| compound | space group | case | theory | remark | result |
|---|---|---|---|---|---|
| In-Ga-Zn oxide (amorphous, 5:1:6 metal atomic ratio) | - | O vacancy (charge +1; the missing O was bonded to 2 In and 2 Zn; nearest metals In at 2.0 Å, Zn at 2.1 Å, In at 2.2 Å, Zn at 2.6 Å and Ga at 3.6 Å) | LAK on r²SCAN geometries | not checked against measurements; a learned potential made the glass; this form is never the stable one in HSE06 | root-mean-square width of the entire electron spin resonance spectrum arising from indium, gallium and hydrogen hyperfine interactions 433.5 mT; residual In, Ga and H hyperfine-induced ESR width without the dominant nucleus (SD of the full spectrum about its centre) 20.9 mT; spin participation ratio (as a fraction of a cell of about 160 atoms) 0.035 |
| hexagonal gallium nitride | - | O_N–V_Ga pair, charge -2, atom: N with 3 Ga at 1.85 Å, 2.1 Å from the defect | r²SCAN | - | net Bader charge on N in the ground state -1.58 e; N Bader charge variation ΔQ with respect to the perfect lattice 0.03 e |
| non-crystalline SiO2 with 4.1 surface OH groups per square nanometer | - | reaction Ru(tmm)(CO)3 → Ru(tmm)(CO)2* + CO (Ru(tmm)(CO)3 = tricarbonyl(trimethylenemethane)ruthenium) at a full inhibitor layer of butanoic acid (bound by nPrCOOH + OH* → C4H7O2* + H2O; 3.4 per nm²), less one molecule per cell,, 1.45 nm² slab cell, gas phase at 10 Pa | transition-state theory on rev-vdW-DF2//r²SCAN+rVV10 | not checked against measurements; an unconfirmed saddle; one patch of a glass that a learned potential made; the slab has a lower form; with estimated vibrations | log10 of the site-normalized net reaction rate in s⁻¹ at 150 °C, with competing channels neglected -15.7; log10 of the site-normalized net reaction rate in s⁻¹ at 250 °C, with competing channels neglected -13.0; log10 of the site-normalized net reaction rate in s⁻¹ at 350 °C, with competing channels neglected -11.2 |
| bare RuAl(110) | - | C atom (bonded to 3 H and Al, and to Ru of the surface) of intact adsorbed AlMe2(OiPr), coverage 1.00 per nm² | r²SCAN+rVV10 | at best metastable, as a reacted form is lower | minimum bond distance r_min(C–H) 1.09 Å; distance from C to its farthest bonded H neighbor 1.11 Å; carbon–aluminum bond length 2.20 Å; carbon–ruthenium bond distance to the surface 2.29 Å; height h above the top non-H atom of the adsorbate-free slab 2.4 Å |
| cyclo[CH(O)CHCHCHCH]* on Mo(110) | - | - | optB88-vdW//rev-vdW-DF2 | the same calculation in rev-vdW-DF2 missed its lab check | E_form (ref. H2O(g), CH4(g), H2(g)) 3.36 eV |
| amorphous-phase W65O35 | - | from a melt-quench simulation | GGA-PBEsol | its elements have begun to separate, so it may depend on the cell's size; not fully relaxed; a learned potential made the glass | mass density ρ 15.5 g/cm³ |
| hydrolysis in liquid water of the Si–O linkage of a Si(OSiH3)(CH3)2-OSiH3 cluster representing a low-dielectric-constant organosilicate | - | associative route in pure H₂O, 3 explicit waters in addition to the reactants | B3LYP-D4/C-PCM | this method missed its lab check | G(top) − G(bottom) at 25 °C for the two points that set the ωB97M-V barrier 139.9 kJ mol⁻¹ |
| vapor-phase dissociation of [InF3]2 to two InF3 molecules | - | - | r²SCAN-D4//ωB97X-D3(BJ) | not checked against measurements | BDE at 0 K 2.12 eV |
| isolated Mo adatom at a close-packed step edge of Cu(100) | - | - | RPBE | the same calculation in r2SCAN+rVV10 missed its lab check on barriers; the adatom is metastable, as it's lower once it enters or rearranges the surface | activation energy for adatom hopping on the upper terrace 0.455 eV; diffusion barrier for hopping along the lower step edge 0.283 eV; energy barrier for an adatom at the upper step edge to hop down to the lower terrace 0.787 eV; Ehrlich–Schwoebel barrier for hopping (step-descent saddle energy minus terrace saddle energy) 0.377 eV; step-down diffusion barrier via atomic exchange, relative to the upper-edge site 0.406 eV; Ehrlich-Schwoebel (ES) barrier, exchange mechanism, as descent saddle minus terrace saddle -0.003 eV |
| SiCl3CH3 adsorbed on Ni(111) | - | - | r²SCAN+rVV10//rev-vdW-DF2 | the same calculation in rev-vdW-DF2 missed its lab check on binding energies | Gibbs free energy change on adsorption (harmonic) at 200 °C and 10 Pa 0.58 eV; Gibbs free energy change on adsorption (harmonic) at 300 °C and 10 Pa 0.81 eV; Gibbs free energy change on adsorption (harmonic) at 400 °C and 10 Pa 1.05 eV |
| InGaZnO4 (amorphous, quench rate = 270 K/ps) | - | In atom (neighbours O at 2.11, 2.15, 2.18, 2.34 and 2.39 Å; H at 1.91 Å; nearest metal Ga at 2.99 Å; 1.91 Å from the defect) at an O vacancy holding one H (charge 0; as H on metal; the missing O was bonded to 2 In and 2 Zn; nearest metals Zn at 1.9 Å, In at 2.0 Å, In at 2.5 Å, Zn at 2.8 Å and In at 3.5 Å) | r²SCAN | not checked against measurements; a learned potential made the glass; this method's Ga and In couplings were 30 to 70% too small in two measured radicals; the isotropic part lacks core polarization; this form is never the stable one in HSE06 | A_iso(¹¹⁵In) -14.7 MHz; smallest-magnitude principal value of the ¹¹⁵In hyperfine tensor -10.3 MHz; principal hyperfine parameter Aii of ¹¹⁵In (second largest in magnitude) -16.7 MHz; strongest principal hyperfine coupling to the indium-115 nucleus -16.9 MHz |
| gas-phase reaction InCl2(NHEt) → InHCl2 + HN=CHMe | - | - | PBE0-D3(BJ) | not checked against measurements | reaction enthalpy at 298 K 97.3 kJ mol⁻¹; entropy of reaction, ΔS_rxn (T = 298 K, P = 1 bar) 159 J/(mol K) |
| bare monoclinic ZrO2(-111) | - | reaction Hf(NEtMe)4 → Hf(NEtMe)3* + NEtMe* (dissociative adsorption), 1.33 nm² cell | r²SCAN+rVV10 | this method missed its lab check on barriers; a lower path may exist; crowded by its periodic images | TS energy vs. separated reactants -2.63 eV; activation energy for the back reaction 0.29 eV |
| S in place of Si at the (131) twin boundary in C54-phase TiSi2 | - | 1.37 solute atoms per nm², with a the shortest axis and c the longest | RPBE | not checked against measurements | most-stable-site segregation energy, bulk TiSi2 same-site reference, negative when bound -0.27 eV |
| the aqueous conversion of [NbOF4(H2O)]⁻ (distorted octahedral, singlet) to [NbOF4]⁻ (square pyramidal, singlet) | - | balanced by liquid water | LC-ωPBE-D3(BJ)/SMD//B3LYP-D4 with no outer waters | not checked against measurements | standard-state Gibbs free energy change (25 °C) 5.0 kJ mol⁻¹ |
| a-Si3N4 with 4.3 NH2/nm² and 4.3 NH/nm² | - | surface Si atom (bonded to 4 N, and to N of the adsorbate; 1.7 Å below the adsorbate-free surface's top heavy atom) beside intact adsorbed HNMe2, adsorbate coverage of 0.86 per nm² | r²SCAN ΔSCF on r²SCAN+rVV10 geometries | its lab check passed, but had no case like this; one small patch, and a learned potential made the glass; the surface is metastable, as it has a lower form | Si 2p3/2 core-level binding energy (CLBE, from the surface's pre-adsorption vacuum level, aligned to one measured peak) 105.40 eV; silicon 2p3/2 core-electron binding energy shift (ΔCEBE) from the same level in the substrate 0.17 eV; Si 2p3/2 BE shift from the substrate line (initial-state part only) 0.22 eV; final-state component of the Si 2p3/2 CLS (referenced to the substrate line) -0.05 eV |
| H–Li pair (neutral atoms, isolated) | - | lowest electronic state found, classical scattering, repulsive part of the potential, H projectile on a stationary Li target, lab-frame energy | scalar-relativistic r²SCAN | not checked against measurements | nuclear stopping cross-section Sn(E) at E = 115 eV 5.43 eV Å²; nuclear stopping cross-section Sn(E) at E = 344 eV 4.34 eV Å² |
| Zr–Ba pair (neutral atoms, isolated) | - | vs. Ecm, classical scattering on the repulsive part of V(r), lowest state found | scalar-relativistic LDA | not checked against measurements | transport cross section at 100 eV 5.68 Å²; transport cross section at 300 eV 3.57 Å²; transport cross section at 1000 eV 1.92 Å²; transport cross section at 3000 eV 1.03 Å² |
| amorphous In-Ga oxide (In:Ga = 1:2) | - | In atom (bonded to 6 O; 2.68 Å from the defect) at interstitial H (charge +1; as a hydroxyl; nearest metals Ga at 2.4 Å, In at 2.5 Å, Ga at 2.6 Å, In at 2.7 Å and Ga at 2.8 Å) | r²SCAN | such values missed their lab check, which had only other elements; a learned potential made the glass; the sign means little, as η is near 1 | ¹¹⁵In quadrupole coupling C_Q (eQV_zz/h) 168 MHz; quadrupolar asymmetry parameter ηQ 0.94 |
| tungsten diarsenide | C2/m | relaxed using the r2SCAN functional, b the shortest axis and a the longest | HSE06 + Boltzmann transport with a constant mean free path | the same calculation in r2SCAN missed its lab check; so anisotropic that a polycrystal's value can lie far from the mean | 1/(e·abs(mean RH)) at 295 K 7.57 ×10²² cm⁻³; μH(295 K) per nm of mean free path 0.283 cm²/(V s) |
| In-Ga-Zn oxide (amorphous, 2:1:1 metal atomic ratio) | - | Zn atom (bonded to 5 O; 2.45 Å from the defect) at interstitial H (charge -1; as a hydroxyl; nearest metals Ga at 2.3 Å, Zn at 2.5 Å, In at 2.7 Å, In at 2.8 Å and Zn at 2.8 Å) | r²SCAN | not checked against measurements; a learned potential made the glass; it may ionize in a larger cell; metals trap two of the electrons, and in HSE06 such forms are almost never as stable as charge +1; includes a lasting rearrangement of the glass; without the cell's charged background, about 0.2 eV higher per unit of positive charge; with the core hole its sign may differ | initial-state Zn 1s core-level binding energy shift relative to the Zn average in the defect-free film 0.27 eV; initial-state Zn 1s core-level binding energy shift relative to the same atom in the defect-free structure 0.37 eV |
| the product complex of the gas-phase reaction MoCl5 + Si(OCH3)(OSiH3)3 → Mo(OSi(OSiH3)3)Cl4 + CH3Cl | - | doublet; second reactant: a molecular model of a methoxy group; surface modeled: silica | ωB97X-D3(BJ) | - | molybdenum–chlorine distance for the bond that the reaction cleaves 2.72 Å; Mayer bond order of the Mo–Cl bond broken in the reaction 0.40; carbon–oxygen distance for the bond that the reaction cleaves 3.07 Å; Mayer bond order of the C–O bond broken in the reaction 0.00; distance between the Mo and O atoms that become bonded in the reaction 1.80 Å; molybdenum-oxygen bond order from Mayer analysis for the bond that the reaction forms 1.07 |
| Pca2₁ ZrO2 with 6.25% Gd on cation sites, compensated by vacancies on 1.56% of O sites | - | (111) film, -2% biaxial strain, Zr30Gd2O63 SQS cell, homogeneous polarization switching via Pbcm with O crossing the cation planes | GGA-PBEsol | not checked against measurements; the polar phase is strongly distorted | transition-state energy for polarization switching, relative to the initial polar state 144.8 meV per formula unit; energy of the polarization-reversed state with respect to the starting state, for a fixed dopant arrangement 32.4 meV per formula unit; Ps along c (ΔP/2) 74.8 μC/cm² |
| polar orthorhombic (Pca21) ZrO2 with Y on 6.25% of the cation sites, Ti on 3.12% of the cation sites and compensating vacancies on 1.56% of the O sites | - | stress-free, one quasi-random Zr29Y2TiO63 cell, uniform polarization reversal with oxygen crossing the cation planes, through Pbcm | GGA-PBEsol | the same calculation in r2SCAN+rVV10 missed its lab check; real films switch at far lower fields | intrinsic switching field from the maximum slope of the energy path, forward 14.0 MV/cm; intrinsic Ec from the steepest slope of the path (backward) 15.0 MV/cm |